Calculated properties

Within DFT (PBEsol), Mg₅CaP₄ (P3̄m1) is found to have a single-crystal elastic constant C13 of 31.60 GPa, a single-crystal elastic constant C33 of 100.9 GPa, a single-crystal elastic constant C44 of 38.74 GPa, a Poisson's ratio νH in the Hill approximation of 0.259, a polycrystalline longitudinal sound velocity of 6.815 km/s and a S-wave velocity of the polycrystalline material of 3.889 km/s. CrZn4 (I4/m) was studied in DFT (PBEsol), where its single-crystal elastic constant C13 equals 75.43 GPa, its single-crystal elastic constant C33 equals 150.2 GPa, its single-crystal elastic constant C44 equals 52.94 GPa, its maximum atom-resolved spin moment equals 3.245 μ_B, its Poisson's ratio νH in the Hill approximation equals 0.346 and its polycrystalline longitudinal sound velocity equals 4.388 km/s. CrNbP (P6̄2m) was studied in DFT (PBEsol), where its single-crystal elastic constant C13 equals 212.2 GPa, its single-crystal elastic constant C33 equals 301.5 GPa, its single-crystal elastic constant C44 equals 160.2 GPa, its maximum atom-resolved spin moment equals 0.131 μ_B, its Poisson's ratio νH in the Hill approximation equals 0.304 and its polycrystalline longitudinal sound velocity equals 7.345 km/s. Cu₃Co₁₁ (P6̄m2) was studied in DFT (PBEsol), where its single-crystal elastic constant C13 equals 119.1 GPa, its single-crystal elastic constant C33 equals 398.0 GPa, its single-crystal elastic constant C44 equals 80.35 GPa, its maximum atom-resolved spin moment equals 1.620 μ_B and its Poisson's ratio νH in the Hill approximation equals 0.316. Within DFT (PBEsol), InZr₂Mg (I4/mmm) is found to have a single-crystal elastic constant C13 of 71.13 GPa, a single-crystal elastic constant C33 of 123.1 GPa, a single-crystal elastic constant C44 of 79.64 GPa, a Poisson's ratio νH in the Hill approximation of 0.317, a polycrystalline longitudinal sound velocity of 4.658 km/s and a S-wave velocity of the polycrystalline material of 2.413 km/s. Within DFT (PBEsol), Cs2MgI4 (I4/mmm) is found to have a single-crystal elastic constant C13 of 7.67 GPa, a single-crystal elastic constant C33 of 26.09 GPa, a single-crystal elastic constant C44 of 2.38 GPa and a Poisson's ratio νH in the Hill approximation of 0.326. Within DFT (PBEsol), ZrNa₂TeO₆ (R3̄) is found to have a single-crystal elastic constant C13 of 85.34 GPa, a single-crystal elastic constant C33 of 232.1 GPa, a single-crystal elastic constant C44 of 57.38 GPa, a Poisson's ratio νH in the Hill approximation of 0.277, a polycrystalline longitudinal sound velocity of 6.867 km/s and a S-wave velocity of the polycrystalline material of 3.813 km/s. AlNi₂Nb (P4/mmm) was studied in DFT (PBEsol), where its single-crystal elastic constant C13 equals 160.2 GPa, its single-crystal elastic constant C33 equals 267.2 GPa, its single-crystal elastic constant C44 equals 133.3 GPa, its Poisson's ratio νH in the Hill approximation equals 0.307, its polycrystalline longitudinal sound velocity equals 6.319 km/s and its S-wave velocity of the polycrystalline material equals 3.336 km/s. Within DFT (PBEsol), Cu4MnSe4 (I-42m) is found to have a single-crystal elastic constant C13 of 62.16 GPa, a single-crystal elastic constant C33 of 109.5 GPa, a single-crystal elastic constant C44 of 30.31 GPa, a maximum atom-resolved spin moment of 3.221 μ_B, a Poisson's ratio νH in the Hill approximation of 0.339 and a polycrystalline longitudinal sound velocity of 4.237 km/s. Within DFT (PBEsol), Pt5Ni4Cu (P4/mmm) is found to have a single-crystal elastic constant C13 of 198.5 GPa, a single-crystal elastic constant C33 of 297.8 GPa, a single-crystal elastic constant C44 of 125.7 GPa, a maximum atom-resolved spin moment of 0.739 μ_B, a Poisson's ratio νH in the Hill approximation of 0.324 and a polycrystalline longitudinal sound velocity of 4.786 km/s. Fe13Ir3 (P4/mmm) was studied in DFT (PBEsol), where its single-crystal elastic constant C13 equals 171.7 GPa, its single-crystal elastic constant C33 equals 288.5 GPa, its single-crystal elastic constant C44 equals 135.4 GPa, its maximum atom-resolved spin moment equals 2.636 μ_B, its Poisson's ratio νH in the Hill approximation equals 0.296 and its polycrystalline longitudinal sound velocity equals 5.528 km/s. Within SG4, ZrRhAg2 (I4/mmm) is found to have a single-crystal elastic constant C13 of 110.9 GPa, a single-crystal elastic constant C33 of 218.6 GPa, a single-crystal elastic constant C44 of 80.50 GPa, a Poisson's ratio νH in the Hill approximation of 0.336, a polycrystalline longitudinal sound velocity of 4.841 km/s and a S-wave velocity of the polycrystalline material of 2.407 km/s.